crystal	space group	case	theory	E(ε) − E(0) [meV/atom]	tension-positive uniaxial stress [GPa]
ordered AlAs0.5P0.5	#115	-3% strain applied along the [001] axis	PBE	4.949	-2.238